formula	space group	case	functional	atomic volume [Å³/atom]
Si₅CGe₄	#160	+2% [1-100] uniaxial strain	r²SCAN	19.4
W2MoN3	P3m1	-1% biaxial strain in the (0001) plane	PET-MAD-S 1.6 (machine-learned potential)	11.7